Calculated properties

HSE06 + spin-orbit coupling run on ZnBeSe2 (Pmn21), electrons finished: maximum power factor divided by relaxation time at 300 K with a Seebeck coefficient magnitude of at least 100 μV/K = 22 ×10¹⁰ W/(m K² s)
r²SCAN + spin-orbit coupling run on Sr₃InP₃ (Pnma), negative charge carriers (e⁻) finished: peak relaxation-time-normalized power factor at 300 K = 6.1 ×10¹⁰ W/(m K² s), peak relaxation-time-normalized power factor at 600 K = 18 ×10¹⁰ W/(m K² s), peak relaxation-time-normalized power factor at 900 K = 28 ×10¹⁰ W/(m K² s)